Calculated properties

With r2SCAN, we obtain for ScIrBi in F4̄3m, No. 216 a colour CIELAB (L*) of 70, a colour CIELAB (a*) of -4, a colour CIELAB (b*) of 0.00 and a colour CIELAB (C*) of 4.
With r2SCAN, we obtain for Ba2Au5Si2 in P4/mmm a colour CIELAB (L*) of 74, a colour CIELAB (a*) of 1, a colour CIELAB (b*) of 12 and a colour CIELAB (C*) of 12.
With r2SCAN, we obtain for La₃Au₄Zn₂ in Amm2, No. 38 a colour CIELAB (L*) of 81, a colour CIELAB (a*) of 0.00, a colour CIELAB (b*) of 13 and a colour CIELAB (C*) of 13.
With r2SCAN, we obtain for Mg₅PtZn₄ in P4/mmm, No. 123 a colour CIELAB (L*) of 93, a colour CIELAB (a*) of 2, a colour CIELAB (b*) of 1 and a colour CIELAB (C*) of 2.
With r2SCAN, we obtain for Y₂Au₂Zn₃ in C2/m, No. 12 a colour CIELAB (L*) of 81, a colour CIELAB (a*) of 3, a colour CIELAB (b*) of 7 and a colour CIELAB (C*) of 7.
Calculations on Mg₂NiGa₆ in C2/m, No. 12 with r2SCAN yield a colour CIELAB (L*) of 87, a colour CIELAB (a*) of 1, a colour CIELAB (b*) of 1 and a colour CIELAB (C*) of 2.
With r2SCAN+rVV10, we obtain for Ba3BiAs in Cmmm a colour CIELAB (L*) of 65, a colour CIELAB (a*) of -1, a colour CIELAB (b*) of -5 and a colour CIELAB (C*) of 5.
Calculations on BaPtAsO₆ in P312, No. 149 with r2SCAN yield a colour CIELAB (L*) of 43, a colour CIELAB (a*) of 9, a colour CIELAB (b*) of 0.00 and a colour CIELAB (C*) of 9.
With r2SCAN, we obtain for LaMgN3 in P-1 a colour CIELAB (L*) of 48, a colour CIELAB (a*) of 2, a colour CIELAB (b*) of -12 and a colour CIELAB (C*) of 12.
Calculations on CaYNi₂In₄ in Amm2, No. 38 with r2SCAN yield a colour CIELAB (L*) of 78, a colour CIELAB (a*) of -1, a colour CIELAB (b*) of 3 and a colour CIELAB (C*) of 3.
Calculations on Ta2RuRh in C2/m with r2SCAN yield a colour CIELAB (L*) of 80, a colour CIELAB (a*) of 0.00, a colour CIELAB (b*) of 1 and a colour CIELAB (C*) of 1.
Calculations on Zr₅ZnSb₂ in I4/mcm, No. 140 with r2SCAN yield a colour CIELAB (L*) of 73, a colour CIELAB (a*) of 6, a colour CIELAB (b*) of 6 and a colour CIELAB (C*) of 8.